DFT results

We ran r2SCAN+rVV10 on the etch step CHF3(g) → CHF (on 1 Ni) + 2 F (each on 1 Al) (CHF3 breaking its C-F bond) on bare NiAl(110) surface (0.92 nm² slab cell) (remark: not checked against measurements) and found that its adsorption energy before reaction (negative if bound) is -0.19 eV and its reaction energy ΔE_r from the isolated reactants to the product is -1.46 eV.
When the reaction SiH4(g) → SiH3* + H* (dissociative adsorption; SiH3 goes to the Sb atom and H to the Al atom) at two bonded surface atoms (bare Al and bare Sb) on adsorbate-free AlSb(110) (in-plane supercell area 1.61 nm²) is calculated with RPBE//r2SCAN+rVV10 (remark: not checked against measurements), the adsorption energy before reaction (negative if bound) is 0.04 eV and the overall reaction energy, from the separated reactants to the product is -0.06 eV.
When the reaction GaCl3(g) → GaCl2* + Cl* (dissociative adsorption; GaCl2 goes to the Ge rest atom and Cl to the Ge adatom) at an adatom and the nearest rest atom (bare Ge and bare Ge) on clean germanium (111) surface with a 2×2 array of adatoms (in-plane supercell area 1.66 nm²) is calculated with r2SCAN+rVV10 (remark: not checked against measurements), the adsorption energy before reaction (negative if bound) is -1.83 eV and the overall reaction energy, from the separated reactants to the product is -1.48 eV.
When the ligand transfer F* + SiFCl3 → Cl* + SiF2Cl2, which hands Cl to a top Li atom (originally bonded to 5 F) on LiF(100) surface (1.18 nm² slab cell) is calculated with ωB97M-V//r2SCAN+rVV10 (remark: not checked against measurements), the adsorption energy before reaction (negative if bound) is -0.41 eV, the ΔE_rxn (separated reactants → separated products) is -0.28 eV, the reaction energy from the separated reactants to the adsorbed products, before desorption is -0.57 eV and the desorption energy of the product molecule is 0.29 eV.